Calculated properties

| Compound | Space group | Method | Result |
|---|---|---|---|
| Ni2CoIn3 | Cmmm | GGA-PBEsol | volume 16.7 Å3/atom |
| La3Sn | Pm-3m | DFT-LDA | density of states within about 0.2 eV of the Fermi energy 1.202 states/eV per atom; ⟨v_F⟩ 3.640 10⁵ m/s; shear modulus (VRH average) 26.22 GPa; modulus of elasticity (Hill average) 67.12 GPa; C11 74.62 GPa; C12 38.88 GPa |